DFT-HSE06 gives HgBa2As2 (space group Cmc21) a longest Ba–neighbour distance in the first coordination sphere of 3.485 Å.
DFT-PBEsol predicts that BaFePtP2 (space group F222) (-4.5% uniaxial strain along [110]) has a longest Ba–neighbour distance in the first coordination sphere of 4.479 Å and a mean transverse strain ε_trans of 0.700 %.
DFT-HSE06 predicts that SnBa5S6 (space group C2/m) (+1.5% equibiaxial strain in (100)) has a longest Ba–neighbour distance in the first coordination sphere of 3.276 Å and a strain component in the direction normal to (100) of -1.439 %.